bare Ru(0001) versus amorphous SiO2 with 4.1 OH per nm², initial uptake of (benzene)(1,3-cyclohexadiene)ruthenium after the inhibitor aniline (100 Pa; a layer with a one-molecule gap in each cell wherever it stays), precursor at 10 Pa / transition-state theory on r2SCAN+rVV10 (no better than guessing on published processes) (remark: this method missed its lab check on sticking probabilities; first steps on ideal surfaces, not a film's selectivity; one patch of a glass that a learned potential made; the limits are for a further step that takes 1 s or no time; the slab has a lower form; this approach missed its lab check on selectivity; uptake on Ru(0001) may be too high; uptake on SiO2 may be too low) / log10 uptake-rate ratio, Ru(0001) over SiO2, at 150 °C (lower bound) 1.6 / log10 uptake-rate ratio, Ru(0001) over SiO2, at 250 °C (lower bound) 2.3 / log10 uptake-rate ratio, Ru(0001) over SiO2, at 350 °C (lower bound) 2.8 / upper limit of log10 of the uptake rate on Ru(0001) over that on SiO2 at 150 °C 4.2 / upper limit of log10 of the uptake rate on Ru(0001) over that on SiO2 at 250 °C 7.1 / upper limit of log10 of the uptake rate on Ru(0001) over that on SiO2 at 350 °C 9.0
bare Cu(111) substrate, ordered monolayer of the thiol C10H5F17S (R-SH → RS* + ½ H2, R = 1H,1H,2H,2H-perfluorodecyl), 3.04 molecules/nm², 1 per cell / rev-vdW-DF2 (remark: this kind of calculation missed its lab check; without the metal adatoms that real thiolates bind; such tilts were far too large) / tilt angle of the tails relative to the surface normal 45 deg
isolated Rh adatom on Rh(111) with 0.25 ML of Au substituted into the surface layer / transition-state theory on RPBE with PBEsol's prefactor (remark: not checked against measurements; functionals disagree on its spin; the added element's arrangement is assumed) / hop frequency per pathway in the easiest direction at 25 °C 13 s⁻¹ / hop frequency per pathway in the easiest direction at 100 °C 2200 s⁻¹ / hop frequency per pathway in the easiest direction at 250 °C 820000 s⁻¹ / hop frequency per pathway in the easiest direction at 400 °C 2.2e+07 s⁻¹
restructured a-HfO2 with F after substituting 2 F for each of 3.3 O atoms per nm², removal of one surface atom as HfF4(g), A = 1.20 nm² per surface cell / rev-vdW-DF2//r2SCAN+rVV10 (remark: not checked against measurements; a rebuilt layer, which a real surface needn't reach; an upper bound; one patch of a glass that a learned potential made; the slab may be too thin) / ΔE_removal at the most favorable site found, with any ligands drawn from the surface 2.58 eV
hexagonal Pt5Ca in P6/mmm, relaxed using the r2SCAN functional / r2SCAN + SOC + Boltzmann transport with a constant mean free path (remark: the same calculation in r2SCAN missed its lab check; the mean Hall coefficient's sign depends on the scattering that is assumed) / normal Hall coefficient at 295 K (low field along a, negative for n-type conduction) -0.001 ×10⁻¹⁰ m³/C / low-field ordinary Hall coefficient RH at 295 K for B ∥ c -0.304 ×10⁻¹⁰ m³/C / orientation-averaged normal Hall coefficient at 295 K (low field, negative for n-type conduction) -0.102 ×10⁻¹⁰ m³/C
gaseous MoH6 / PBE0-D3(BJ) / dipole moment 1.74 D / HOMO energy level -8.24 eV / calculated HOMO/LUMO gap, ΔEH-L 5.92 eV / zero-point energy (ZPE) 117.4 kJ/mol / standard absolute molar entropy, 298 K 243 J/(mol K) / harmonic frequency of the strongest IR band 1939 cm^-1
clean In2O3(111), bixbyite (D5_3) structure, ligand transfer O* + Hacac → O-H* + acac*, which hands acac to a top In atom (originally bonded to 5 O), A = 1.78 nm² per surface cell / ωB97M-V//r2SCAN+rVV10 (remark: not checked against measurements) / ΔE_ads before reaction (negative if bound) -1.55 eV / energy of the product relative to the separated reactants -2.02 eV / reaction energy (from the separated reactants to the product, in the surface's lowest form found) -2.38 eV
B incorporated on the Si sublattice where Si-terminated CoSi2(111) meets N-terminated WC-type TaN(0001) in a coincidence lattice, substitutional at the most loosely packed Si site, 0.86 nm² per solute, 7:12 supercell matching, rotation 10.9°, in-plane strain in TaN of -2.2% and -2.2% / r2SCAN meta-GGA (remark: not checked against measurements; an idealized interface, with no sites tried inside the TaN; a lower structure may exist; the clean interface may be only metastable) / bulk-to-segregation-site energy difference for the solute, substitutional in bulk CoSi2 as reference (negative = exothermic segregation) -0.49 eV
N on O's site in amorphous In-Ga-Zn oxide (In:Ga:Zn = 1:2:1), at an O site originally bonded to Ga at 1.85 Å, Ga at 1.86 Å, In at 2.22 Å / HSE06 (relaxed in HSE06) (remark: a learned potential made the glass; not checked against measurements, and a related check on crystals missed; the RPA puts such levels lower in energy; one site in one model; includes a lasting rearrangement of the glass) / (+/−) CTL below the CBM 0.99 eV
Pt_ad on the Si-terminated (110) surface of Pt2Si (I4/mmm), unreconstructed surface, lowest-energy termination / RPBE + transition-state theory with r2SCAN vibrations (remark: the same calculation in r2SCAN missed its lab check on pure metals' adatoms) / log10 of the single-defect diffusivity transverse to [-110] in cm² s⁻¹ at 300 °C -5.8 / lg(δD) for surface mass transport, δD in cm³/s, T = 100 °C, across [-110], stoichiometric crystal -21.9 / lg(δD) for surface mass transport, δD in cm³/s, T = 300 °C, across [-110], stoichiometric crystal -17.8 / lg(δD) for surface mass transport, δD in cm³/s, T = 400 °C, across [-110], stoichiometric crystal -16.6
diamond-cubic germanium in Fd-3m, C_Ge–O_i center, lowest-energy configuration for each charge state / DD-r2SCAN / lowest principal value of the force dipole tensor at defect charge q = 0 (positive when it dilates the crystal) -10.4 eV / middle principal value of the elastic dipole tensor Pij at q = 0 (positive = expands the crystal) -9.8 eV / highest principal component of the elastic dipole tensor, P_max (charge state 0, positive for expansion of the host) 0.9 eV
polar orthorhombic (Pca21) Hf0.5Zr0.5O2 with La on 3.12% of the cation sites, Y on 3.12% of the cation sites and compensating vacancies on 1.56% of the O sites, stress-free, one quasi-random Hf15Zr15LaYO63 cell / r2SCAN meta-GGA (remark: not checked against measurements) / polycrystalline bulk modulus in the Hill approximation 202 GPa / modulus of rigidity (Hill average) 103 GPa
gas-phase oxidative addition Ru(chd)(CO)2 + HCl → RuH(chd)Cl(CO)2, chd: 1,3-cyclohexadiene / PW6B95-D3(BJ)//ωB97X-D3(BJ) (remark: the same calculation in ωB97M-V missed its lab check on transition metals' reaction enthalpies; the path may end in a higher isomer of the product) / ΔHr(T = 298 K) -95.2 kJ/mol
amorphous Al2O3 surface with an OH density of 7.2 nm⁻², reaction O-H* + InMe3 → O-InMe2* + CH4 (InMe3 = trimethylindium), at a gas pressure of 10 Pa, in a 1.11 nm² simulation cell / transition-state theory on optB88-vdW//r2SCAN+rVV10 (remark: r2SCAN+rVV10 missed its lab check on sticking probabilities; includes a surface proton's move; one patch of a glass that a learned potential made; the slab has a lower form; with estimated vibrations) / Arrhenius activation energy at 250 °C, relative to the adsorbed state 0.24 eV / log10(k/s⁻¹) from the adsorbed state at 250 °C 10.7
hexagonal Zr (zirconium) in P63/mmc, nitrogen diffusing interstitially / r2SCAN+rVV10 on rescaled r2SCAN geometries (remark: the same calculation in r2SCAN missed its lab check on diffusivities) / activation barrier for 3D migration neglecting zero-point vibrational energy 2.50 eV / migration energy Em for three-dimensional diffusion including r2SCAN ZPE 2.48 eV
substrate-free film of 10 cation layers cut parallel to (11-20) from a wurtzite-type ZnO crystal (P63mc), adsorbate density 1 HCl/29 Å² on each face / LDA on r2SCAN+rVV10 geometries (remark: not checked against measurements) / surface formation energy (mean of both faces, relative to the crystal and free HCl at 0 K) 0.1 J/m2 / energy relative to bulk wurtzite (P63mc) and isolated HCl at 0 K 15.1 meV per cation / integral adsorption energy per HCl, starting from the uncovered film (negative for exothermic uptake) -2.062 eV
bare TiSi2 (C54) (001), reaction [C2H3O2]* + Hf(NMe2)4 → NMe2* + [C2H3O2]Hf(NMe2)3* (Hf(NMe2)4 = tetrakis(dimethylamido)hafnium) at a full inhibitor layer of acetic acid (bound by AcOH → C2H3O2* + H*; 3.2 per nm²), at a gas pressure of 10 Pa, in a 1.57 nm² simulation cell / transition-state theory on rev-vdW-DF2//r2SCAN+rVV10 (remark: not checked against measurements; from a constrained structure, not a true saddle; the product can fall back, so it assumes a further step that takes 1 s; the slab has a lower form; with estimated vibrations) / log10 of the site-normalised net rate (s⁻¹) at 150 °C, parallel reactions not considered -19.0 / log10 of the site-normalised net rate (s⁻¹) at 250 °C, parallel reactions not considered -19.2 / log10 of the site-normalised net rate (s⁻¹) at 350 °C, parallel reactions not considered -19.4
clean tungsten (110) surface, reaction BuCCH → C6H9* + H* (by C-H scission; BuCCH = 1-hexyne), slab cell with a surface area of 1.13 nm² / optB88-vdW//r2SCAN+rVV10 (remark: r2SCAN+rVV10 missed its lab check on barriers) / barrier height measured from the adsorbed state 1.15 eV / ETS relative to the separated reactants -3.29 eV
imidazole adsorbed on amorphous SiO2 with 4.1 OH per nm², coverage 0.69 per nm², intact / RPBE-D3//r2SCAN+rVV10 (remark: the same calculation in r2SCAN+rVV10 missed its lab check; one small patch, and a learned potential made the glass; the surface is metastable, as it has a lower form) / E_slab+ads − E_slab − E_ads,free -1.29 eV
Al in place of one Ni atom in the top plane of the ferromagnetic Ni(100) surface / rev-vdW-DF2 / Al height above the topmost atoms of the clean surface 0.14 Å / distance of Al from the ideal lattice position 0.14 Å / nearest-neighbor Al–Ni distance 2.48 Å / Bader net atomic charge Q(Al) 1.44 e / change in the slab's magnetic moment -2.1 μB / greatest distance moved by a host atom 0.01 Å
monoclinic InGaZnO4 (IGZO) in P2/m, V_Ga–V_O center, ordered-cation model, O site with local environment Ga×2, Zn×2, mean 1.99 Å, N↑ − N↓ equivalent to 1 μB at q = 0 and 0 μB at q = -1 / HISS / mass-weighted structural difference ΔQ = (Σ mi ΔR_i²)^½ between charge states 0 and -1 3.68 amu^½ Å / max. atomic displacement, 0/-1 0.26 Å
the gas-phase reaction C6H5NH2 + Si(OCH3)(OSiH3)3 → CH3OH + Si(OSiH3)3(NHC6H5), second reactant: a molecular model of a methoxy group; surface modeled: silica / transition-state theory with Eckart tunneling on r2SCAN-D4//ωB97X-D3(BJ) (remark: not checked against measurements) / log10(k∞/cm³ molecule⁻¹ s⁻¹) at 100 °C -37.2 / log10(k∞/cm³ molecule⁻¹ s⁻¹) at 200 °C -33.2 / log10(k∞/cm³ molecule⁻¹ s⁻¹) at 300 °C -30.5 / log10(k∞/cm³ molecule⁻¹ s⁻¹) at 400 °C -28.6
cubic NiAl (nickel monoaluminide) in Pm-3m, unsupported (110) film with a thickness of 1.82 nm, made, slab of 9 atomic layers, ordered F adlayer (8.6 atoms/nm²) on the top surface, 300 K, transport along [001], projected onto atomic spheres / r2SCAN meta-GGA / G_ads/G_total (ballistic, adsorbed F) 1.0 % / layer-resolved ballistic conductance fraction (layer 1 from the top, mixed Al–Ni plane) 12.0 % / layer-resolved ballistic conductance fraction (layer 2 from the top, mixed Al–Ni plane) 10.6 % / layer-resolved ballistic conductance fraction (layer 3 from the top, mixed Al–Ni plane) 9.7 % / layer-resolved ballistic conductance fraction (layer 4 from the top, mixed Al–Ni plane) 10.1 % / layer-resolved ballistic conductance fraction (layer 5 from the top, mixed Al–Ni plane) 10.1 %
gaseous CoH(CH2CHCH2)(OH)(CO)2 / ωB97X-D3(BJ) (remark: a species has a lower, rearranged form) / dipole moment 2.61 D